Simulation summary

optB88-vdW//r2SCAN+rVV10 run on amorphous SiO2 film surface with an areal OH density of 4.1/nm², reaction O-H* + Mo(NtBu)2(NMe2)2 → O-Mo(NtBu)2(NMe2)* + HNMe2 (Mo(NtBu)2(NMe2)2 = bis(tert-butylimido)bis(dimethylamido)molybdenum) at a full inhibitor layer of (dimethylamino)trimethylsilane (bound by SiMe3(NMe2) + H* → SiC3H9* + C2H7N; 2.8 per nm²), less one molecule per cell,, simulation cell cross-section 1.45 nm² (remark: not checked against measurements; one patch of a glass that a learned potential made; the slab has a lower form) finished: transition-state energy (relative to the separated reactants) = -0.96 eV, activation barrier (from the adsorbed state) = 0.09 eV, reaction energy (from the separated reactants to the adsorbed products) = -1.61 eV, reaction energy (from the separated reactants to the separated products) = -0.97 eV
r2SCAN+rVV10 run on Ag_3 on H-terminated Si(100)-(2×1), one H per dimer atom, no reaction with the surface (remark: this method missed its lab check; the flat form isn't level) finished: energy of the heaped or upright form less the flat-lying form = 0.06 eV
transition-state theory on r2SCAN-D4//PBE0-D3(BJ) run on gas-phase reaction MoCp2H2 + H2 → MoCpH3 + CpH (remark: not checked against measurements; the saddle lies below the separated products; a ground state's spin is unsure; the products need a change of spin; oxidative addition wasn't searched) finished: log10 of the rate per molecule in s⁻¹ under 100 Pa of the co-reactant (200 °C) = -22.5, log10 of the rate per molecule in s⁻¹ under 100 Pa of the co-reactant (300 °C) = -16.5, log10 of the rate per molecule in s⁻¹ under 100 Pa of the co-reactant (400 °C) = -12.2
a mean-field microkinetic model on rev-vdW-DF2 (worse than guessing on published processes) run on thermal ALD of Mo on Mo(110) using CpMo(CO)2(NO) followed by CH3OH, doses: 10 Pa for 2 s then 100 Pa for 10 s, with 5 s purges (remark: this model missed its lab check; the model has no sink for the precursor's carbon, so any that stays limits growth; no growth of Mo, with solid C favoured; that may be false, as this functional puts deposition too far uphill) finished: net Mo growth per cycle (100 °C) = 0.00 atoms/nm², net Mo growth per cycle (200 °C) = 0.00 atoms/nm², net Mo growth per cycle (300 °C) = 0.00 atoms/nm², net Mo growth per cycle (400 °C) = 0.00 atoms/nm²
r²SCAN run on amorphous 1:2:1 indium-gallium-zinc oxide, O atom (bonded to 1 In and 2 Ga; 2.76 Å from the defect) at an O vacancy holding one H (charge +1; as H on metal; the missing O was bonded to 1 In, 2 Ga and 1 Zn; nearest metals Zn at 1.9 Å, In at 2.0 Å, Ga at 2.4 Å, Ga at 2.9 Å and Ga at 3.2 Å) (remark: not checked against measurements; a learned potential made the glass; includes a lasting rearrangement of the glass; without the cell's charged background, about 0.2 eV higher per unit of positive charge; with the core hole its sign may differ) finished: initial-state O 1s binding-energy shift (relative to its element's mean in the defect-free film) = 0.05 eV, initial-state O 1s binding-energy shift (relative to the same atom without the defect) = 0.18 eV
TASK run on interstitial O near the a-Al2O3/a-InGaZnO4 interface, site in a-InGaZnO4 at 1.5 Å from interface no. 1, bound to 1 O in the +2 state and to 1 Al plus 1 Ga in the -2 state (remark: one site in one model; a metastable level in HSE06; the glass itself may hold the carrier; includes a wider rearrangement of the stack; not converged with the cell's size; the same calculation in HSE06 missed its lab check) finished: transition level above valence band of amorphous InGaZnO4 (+1/0) = 0.77 eV
r2SCAN-D4//rev-vdW-DF2 run on solid Al(C2H6Te)Br3 (C2H6Te has SMILES C[Te]C), molecular crystal, space group Pbcm, 4 formula units per primitive cell (remark: the same calculation in rev-vdW-DF2 missed its lab check on differences between like compounds) finished: static sublimation energy (no vibrations) = 97.2 kJ/mol, sublimation enthalpy at 298 K = 92.1 kJ/mol, D4 dispersion part of the static sublimation energy = 45.3 kJ/mol
PBE0-D3(BJ)/SMD//B3LYP-D4 run on the aqueous cleavage of the Ga-O bond of [Ga(OH)3-OSi(OH)3]⁻ (a cluster model of a silicate of Ga) by acid hydrolysis with H3O⁺, 3 further explicit waters, etchant at 1 mol/L, hydrolysis (remark: this method missed its lab check; the change with temperature is unreliable; the metal has fewer neighbors than in many solids, so may react far more easily than its film; the metal may hold too few waters; ωB97M-V's barriers on metals are below measured ones; forms with a further bridge, which can be much lower, were left out) finished: log10 of the Eyring rate per bond in s⁻¹ (80 °C, 1 mol/L of etchant) = 7.5, log10 of the Eyring rate per bond in s⁻¹ (160 °C, 1 mol/L of etchant) = 8.5
RPBE//rev-vdW-DF2 run on IrF6 adsorbed on Ir(111) precovered with 7.8 Si per nm², 1.03 nm² cell (remark: the same calculation in rev-vdW-DF2 missed its lab check on clean surfaces; the surface itself rearranges; an adsorbed state may be short-lived; it may split as it lands) finished: adsorption energy (negative if bound) = -3.50 eV
PBE0-D3(BJ)//ωB97X-D3(BJ) run on gaseous B2(OH)4, name: tetrahydroxydiboron (remark: the ion is at best metastable) finished: adiabatic ionization energy = 9.29 eV
ωB97M-V//ωB97X-D3(BJ) run on gaseous ScCl2I, name: dichloroiodoscandium (remark: not checked against measurements) finished: vertical ionization energy = 9.97 eV, adiabatic ionization energy = 9.65 eV, adiabatic electron affinity = 2.11 eV
r2SCAN+rVV10 run on amorphous Al2O3 film surface with an areal OH density of 7.2/nm², bis(tert-butylimido)bis(dimethylamido)molybdenum adsorbed, simulation cell cross-section 2.22 nm² (remark: includes a surface proton's move; one patch of a glass that a learned potential made; the slab has a lower form) finished: change in the cell's dipole moment on adsorption (positive if its positive end points outward) = 0.87 e Å, zero-point correction to the adsorption energy = 0.13 eV, harmonic entropy of adsorption (250 °C, 1 bar) = -320 J/(mol K)
r²SCAN run on Ca and Si co-doped wurtzite GaN (16.7% and 16.7% of cation sites, respectively), no applied stress, one quasirandom Ga32Ca8Si8N48 supercell, single-domain homogeneous reversal by way of the h-BN-type structure (remark: the same calculation in r2SCAN+rVV10 missed its lab check; real films switch at far lower fields) finished: intrinsic coercive field from the path's steepest slope (forward) = 45.9 MV/cm, intrinsic coercive field from the path's steepest slope (backward) = 49.7 MV/cm
r2SCAN+rVV10 run on vacuum-separated HfO2 (111) slab containing 5 cation planes and constructed from the non-centrosymmetric orthorhombic structure (space group Pca2_1), polar axis along c, N-for-O substitution on the positive face and H⁺ adsorption on the negative face, 1 of each per 45 Å² cell (remark: not checked against measurements) finished: mean bond length of OH bound to 2 cations (at the polarization's negative face) = 2.19 Å, mean Bader charge of OH bound to 2 cations (at the polarization's negative face) = -0.70 e
RPBE//rev-vdW-DF2 run on WCl5 on Si-terminated tetragonal WSi2(112) (remark: the same calculation in rev-vdW-DF2 missed its lab check on binding energies) finished: harmonic free energy of adsorption at 10 Pa (200 °C) = 0.13 eV, harmonic free energy of adsorption at 10 Pa (300 °C) = 0.42 eV, harmonic free energy of adsorption at 10 Pa (400 °C) = 0.70 eV
B2GP-PLYP-D3(BJ)//ωB97X-D3(BJ) run on the gas-phase dissociative ionization e⁻ + SnF2(OH)2 → SnF(OH)2⁺ + F + 2 e⁻ (remark: not checked against measurements) finished: thermochemical threshold energy at 0 K = 13.36 eV